Q: What does DFT-r2SCAN give for Zr11Os4 in No. 225?
A: The rms displacement along one axis at 0 K (Zr) is 0.039 Å and the rms displacement along one axis at 0 K (Os) is 0.031 Å.

Task: estimate the DFT-r2SCAN result for TaO(AsO4) in No. 62 (remark: has imaginary modes).
Answer: most imaginary phonon frequency -72 cm-1, highest phonon frequency 1082 cm-1 and highest longitudinal phonon frequency at gamma 1082 cm-1

Task: estimate the r²SCAN+rVV10 and r²SCAN result for WMoSe4 in No. 187.
Answer: largest longitudinal e 0.43 C/m², largest longitudinal d 2.9 pC/N, largest shear d 5.9 pC/N, size of hydrostatic d 0.0 pC/N, largest longitudinal g 21.0 mV m/N and largest thickness coupling k2 0.7 %

Q: What does HSE06+SOC give for p-type carriers in CaAg2SiTe4 in No. 121?
A: The Seebeck coefficient at 300 K (doping 1e+18 per cm³) is 460 μV/K, the Seebeck coefficient at 300 K (doping 1e+19 per cm³) is 276 μV/K, the Seebeck coefficient at 300 K (doping 1e+20 per cm³) is 133 μV/K and the Seebeck coefficient at 300 K (doping 1e+21 per cm³) is 49 μV/K.

Task: estimate the DFT-r2SCAN result for CdZn7Se8 in No. 216 (remark: signs depend on the cell's orientation).
Answer: ions' part of the Pockels coefficient (r41) 0.31 pm/V

Q: What does r²SCAN+rVV10 give for SrCaAs2 in No. 189 (at 300 K)?
A: The frequency below which heat is carried in 100 nm grains (50%) is 62 cm-1 and the frequency below which heat is carried in 100 nm grains (90%) is 120 cm-1.

Q: What does r²SCAN+rVV10 give for Sn2P2Se6 in No. 14 (at 300 K)?
A: The cubic forces at classical thermal displacements percent of harmonic is 18, the four phonon percent of heat carrying phonons scattering is 17 and the tunnelling percent of conductivity is 34.

Q: What does DFT-r2SCAN give for Ba2ZnIn3 in Cm?
A: The superconducting temperature at other mu star (0.10) is 0.65 K and the superconducting temperature at other mu star (0.16) is 0.13 K.

Q: What does DFT-r2SCAN give for Y2TeO6 in No. 19 (remark: signs depend on the cell's orientation)?
A: The piezoelectric strain coefficient (d14) is 3.1 pC/N, the piezoelectric strain coefficient (d25) is 5.8 pC/N and the piezoelectric strain coefficient (d36) is 1.4 pC/N.

Q: What does r²SCAN+U give for BiFePtO6 in P-31c (at 600 K)?
A: The lattice thermal conductivity is 5.7 W/(m K), the isotopically pure lattice thermal conductivity is 5.7 W/(m K), the lattice thermal conductivity in 100 nm grains is 4.2 W/(m K), the lattice thermal diffusivity is 1.7 mm²/s, the isochoric heat capacity is 3.29 MJ/(m³ K) and the heat capacity weighted anharmonic linewidth percent of frequency is 2.6.

Task: estimate the r²SCAN+SOC result for CuHg2GaS4 in No. 82 (remark: The undoped crystal's own electrons and holes change the coefficient by 10 μV/K or more up to 10¹⁸ per cm³ at 300 K, up to 10²⁰ at 600 K and up to 10²⁰ at 900 K, and the second set's often at heavier doping and lower temperature too. Those values, of which some even have their sign reversed, hang on the gap, and on giving electrons and holes the same relaxation time. r2SCAN usually makes a gap too narrow. HSE06 gives these bands a gap of 0.97 eV).
Answer: undoped conductivity over relaxation time (a, 300 K) 0.079 ×10¹⁸ per Ω m s, undoped conductivity over relaxation time (a, 600 K) 0.80 ×10¹⁸ per Ω m s, undoped conductivity over relaxation time (a, 900 K) 2.1 ×10¹⁸ per Ω m s, undoped conductivity over relaxation time (c, 300 K) 0.066 ×10¹⁸ per Ω m s, undoped conductivity over relaxation time (c, 600 K) 0.69 ×10¹⁸ per Ω m s and undoped conductivity over relaxation time (c, 900 K) 1.9 ×10¹⁸ per Ω m s

Q: What does DFT-r2SCAN give for CaNi3AgB in P6/mmm?
A: The highest phonon energy is 81 meV.